DFT results

Compound & System & Functional & Remark & Result \\
\hline
clean (001) face of HfO2 in the monoclinic phase & C atom (in C6H16NSi; bonded to 3 H and C; one of 4 alike) of reacted SiH3(NiPr2) (split into C6H16NSi (on Hf and O) and H (on Hf)), coverage = 0.95/nm2 & PBEsol ΔSCF on r2SCAN+rVV10 geometries & not checked against measurements; the surface is metastable, as it has a lower form; other products may be lower & C 1s core-level shift with respect to C bound to 3 H and another C in gaseous SiH3(NiPr2) -0.06 eV \\
pristine tantalum (110) substrate & C atom (in C6H18HfN3; bonded to 3 H and N; C-N 1.47 Å; one of 5 alike) of the adsorbed product of the step Hf(NMe2)4 → Hf(NMe2)3* + NMe2*, coverage = 0.81/nm2 & RPBE ΔSCF on r2SCAN+rVV10 geometries & not checked against measurements; the product may have lower forms & core-level C 1s binding-energy shift (relative to C bonded to 3 H and N in gaseous Hf(NMe2)4, a mean over 8 such atoms, after adding the adsorbate-free surface's work function) -0.54 eV \\
O-precovered Ru(0001) (0.25 ML, hcp sites, 2×2) & C atom (bonded to 3 H and N; C-N 1.46 Å) of intact adsorbed Hf(NEtMe)4, coverage = 0.57/nm2 & r2SCAN ΔSCF on r2SCAN+rVV10 geometries & not checked against measurements; the hole is probably overscreened in this small cell; a charge-transfer final state, so the main line may lie higher & core-level C 1s binding-energy shift (relative to C bonded to 3 H and N in gaseous Hf(NEtMe)4, a mean over 4 such atoms, after adding the adsorbate-free surface's work function) 0.74 eV; final-state (screening) part of the C 1s shift (relative to C bonded to 3 H and N in gaseous Hf(NEtMe)4, a mean over 4 such atoms, after adding the adsorbate-free surface's work function) -1.18 eV \\
uncovered (100) face of Si0.5Ge0.5, reconstructed into asymmetric dimers with primitive (2×2) periodicity & C atom (bonded to H and 2 C, and to Ge of the surface) of intact adsorbed RuCp2, coverage = 0.82/nm2 & r2SCAN ΔSCF on r2SCAN+rVV10 geometries & not checked against measurements; one random arrangement of the alloy; partly dissociated, with a bond stretched by over 18% & core-level C 1s binding-energy shift (relative to C bonded to H, 2 C and Ru in gaseous RuCp2) -0.84 eV; initial-state part of the C 1s shift (relative to C bonded to H, 2 C and Ru in gaseous RuCp2) 1.23 eV; final-state (screening) part of the C 1s shift (relative to C bonded to H, 2 C and Ru in gaseous RuCp2) -2.07 eV \\